DFT results

compound	space group	case	theory	remark	result
BaN₆	Fddd	-	GLLB-SC	-	computed bandgap 6.31 eV
Na3VS2Se2	Fmm2	-	GGA-PBEsol	-	ΔE_f -0.96 eV per atom
Na₃TeF	Pm-3m	-1.6% biaxial strain in the (001) plane	mBEEF	-	computed lowest direct band-gap energy E_dir 3.615 eV
Rb₂MnPbS₄	I-42m	-	LDA	not the ground state	highest spin moment of any atom 4.310 μ_B
Ca₂IrPdZn	Cm	-	r²SCAN	-	cell length a 7.054 Å; cell length b 8.683 Å; c lattice constant 4.153 Å; calculated density 7.168 g/cm³; average distance from each atom to its closest neighbor 2.725 Å; average distance from Pd to its 10 nearest neighbors 2.908 Å
Al₂AsPSe₈	C2	-	rVV10	-	transverse wave speed c_T in a polycrystalline solid 1.501 km/s; θ_D from elastic constants 166.8 K
Pt₄Ag₆LiAu	I4/mmm	-	MACE-MPA-0 (machine-learned potential)	-	second-order elastic constant C44 50.63 GPa; Poisson's ratio (Hill) 0.341; longitudinal wave velocity of the polycrystalline aggregate 3.494 km/s; transverse wave speed c_T in a polycrystalline solid 1.716 km/s; θ_D from elastic constants 224.4 K
ZnSiN2	R3m	at 20 GPa	rev-vdW-DF2	-	cell volume per atom 9.7 Å³/atom
CaMg₅P₄	P-3m1	-	WC	-	computed bandgap 1.22 eV
In₂Al₃As₄P	R3m	-	GGA-PBEsol	-	ΔE_f -0.32 eV per atom
Ca3VO4	P2/c	-	HSE	-	computed lowest direct band-gap energy E_dir 3.334 eV; highest spin moment of any atom 2.426 μ_B
Ta₂V	I4/mmm	-	r²SCAN	-	second-order elastic constant C13 160.6 GPa; second-order elastic constant C33 275.3 GPa; second-order elastic constant C44 52.27 GPa; Poisson's ratio (Hill) 0.375; longitudinal wave velocity of the polycrystalline aggregate 4.422 km/s; transverse wave speed c_T in a polycrystalline solid 1.975 km/s
Ag₂PS₃	Imm2	-	r²SCAN	-	near-Fermi-level density of states (DOS, window half-width ≈ 0.2 eV) 0.097 states/eV per atom
Zr₃N₄	C2/m	-	GGA-PBEsol	doubtful: two programs disagree under PBEsol	ΔE_f -1.71 eV per atom
ZrMoSe₂Te₂	P3m1	-	SCAN+rVV10	-	cell volume per atom 25.0 Å³/atom
IrRhIn₂	P4/mmm	-	vdW-DF3-opt1	-	cell volume per atom 16.5 Å³/atom
B2 RuAl	Pm-3m	-3% uniaxial strain along [111]	HSE	-	lowest zone-centre optic mode frequency (negative when imaginary) 308.1 cm-1
CsNaGe₂F₆	Pm	-	LDA	-	ΔE_f -2.53 eV per atom
Sc2Ge	P63/mmc	-	GGA-PBEsol	-	near-Fermi-level density of states (DOS, window half-width ≈ 0.2 eV) 1.400 states/eV per atom; G_VRH 39.88 GPa; Hill Young's modulus E_H 103.8 GPa; second-order elastic constant C11 140.9 GPa; second-order elastic constant C12 96.16 GPa; second-order elastic constant C13 39.18 GPa
HfSn₃S₈	R-3m	-	GGA-PBEsol	-	computed bandgap 0.60 eV
InGa₂N₃	P3m1	-	r²SCAN	-	computed lowest direct band-gap energy E_dir 0.786 eV
TiPdNiGa	F-43m	-	r²SCAN	-	bulk elastic modulus 177 GPa
Mg₄ZnO₅	I4/mmm	at 3 GPa	r²SCAN	-	relative change in volume ΔV/V_0 -1.645 %
K₂MnCl₄Br₂	I4/mmm	+1.2% biaxial strain in the (001) plane	r²SCAN	-	cell volume per atom 27.4 Å³/atom